Simulation summary

r²SCAN on HSE06 geometries gives Ga on Si's site next to interstitial Na in alpha-quartz SiO2 (P3221) (charge +1, spin 1/2, about C1 symmetry, nucleus: Si with 4 O at 1.60 to 1.62 Å, 3.68 Å from the atom with the most spin) (remark: HSE06, which gave the structure, may spread the hole too far) a Voronoi atomic spin population ρ of -0.001 electrons.

PBEsol on HSE06 geometries gives Ag at the Si position in 3C-SiC (3C polytype, charge +1, spin 1, about C3v symmetry, nucleus: Si with 4 C at 1.87 to 1.89 Å, 3.76 Å from the atom with the most spin, mean of 3 alike) a Voronoi atomic spin population ρ of 0.006 electrons.

DD-PBE0 on HSE06 geometries predicts that a Sc–Ta defect pair (Sc_Hf–Ta_Hf) in m-HfO2 (charge -1, spin 1/2, about C1 symmetry, nucleus: Ta with 7 O at 2.01 to 2.24 Å, part of the defect and with the most spin) has a Voronoi atomic spin population ρ of 0.674 electrons.

PBEsol on HSE06 geometries gives a Hf–O defect pair (Hf_Si–O_i) in beta-Si3N4 (charge -1, spin 1/2, about C1 symmetry, nucleus: Hf with 4 N at 1.99 to 2.08 Å and 1 O at 2.04 Å, part of the defect, 2.04 Å from the atom with the most spin) (remark: this charge is never the stable one) a Voronoi atomic spin population ρ of -0.005 electrons.

PBEsol on HSE06 geometries predicts that the N–vacancy pair (N_Ge–V_Ge) in Ge (at the measured lattice, charge 0, spin 1/2, about Cs symmetry, nucleus: Ge with 4 Ge at 2.44 to 2.47 Å, 4.17 Å from the atom with the most spin, mean of 2 alike) (remark: probably depends on the cell's size; sensitive to the k-mesh) has a Voronoi atomic spin population ρ of 0.032 electrons.

DD-PBE0 on HSE06 geometries predicts that Si on Ga's site next to Te on P's site in zinc-blende GaP (F-43m) (charge +1, spin 1/2, about C3v symmetry, nucleus: Ga with 4 P at 2.35 to 2.39 Å, 3.93 Å from the atom with the most spin, mean of 6 alike) (remark: this charge is never the stable one) has a Voronoi atomic spin population ρ of 0.018 electrons.

DD-PBE0 on HSE06 geometries gives Tc at the Ti position in antiferrodistortive SrTiO3 (charge 0, spin 3/2, about C1 symmetry, nucleus: Tc with 6 O at 1.97 to 2.00 Å, part of the defect and with the most spin) (remark: some of the distortion may be the host's own) a Voronoi atomic spin population ρ of 2.147 electrons.

HSE06 predicts that an Au–Fe defect pair (Au_Si–Fe_i) in Si (charge 0, spin 3/2, about Cs symmetry, nucleus: Si with 3 Si at 2.34 to 2.39 Å, 1 Au at 2.47 Å and 1 Fe at 2.57 Å, 2.57 Å from the atom with the most spin, mean of 2 alike) has a Voronoi atomic spin population ρ of -0.029 electrons, a s-orbital spin population in the atom's PAW sphere of -0.004 electrons, a site-projected net spin of p character (PAW sphere) of -0.014 electrons and an atomic d spin population ρd (PAW sphere) of 0.001 electrons.

PBEsol on HSE06 geometries gives a Ge–N defect pair (Ge_Ga–N_i) in GaN (charge +1, spin 1/2, about C1 symmetry, nucleus: Ge with 4 N at 1.80 to 1.88 Å, part of the defect, 2.66 Å from the atom with the most spin) a Voronoi atomic spin population ρ of 0.021 electrons.

HSE06 gives Cu at the Sn position in cassiterite (SnO2) (charge 0, spin 3/2, about C2v symmetry, nucleus: Cu with 6 O at 1.92 to 2.08 Å, part of the defect and with the most spin) (remark: the ground state is unsure) a Voronoi atomic spin population ρ of 1.093 electrons, a s-orbital spin population in the atom's PAW sphere of -0.008 electrons, a site-projected net spin of p character (PAW sphere) of -0.011 electrons and an atomic d spin population ρd (PAW sphere) of 1.119 electrons.

PBEsol on HSE06 geometries predicts that P on Si's site next to Ti on Hf's site in HfSiO4 (I41/amd) (charge -3, spin 1, about C1 symmetry, nucleus: Si with 4 O at 1.65 to 1.74 Å and 1 P at 2.33 Å, 3.53 Å from the atom with the most spin) has a Voronoi atomic spin population ρ of 0.008 electrons.

DD-PBE0 on HSE06 geometries predicts that an Ag–N defect pair (Ag_Zn–N_O) in ZnO (charge +1, spin 1/2, about Cs symmetry, nucleus: Ag with 1 N at 2.12 Å, 2 O at 2.32 to 2.33 Å and 1 Zn at 2.71 Å, part of the defect, 2.12 Å from the atom with the most spin) (remark: this charge is never the stable one; the ground state is unsure) has a Voronoi atomic spin population ρ of -0.039 electrons.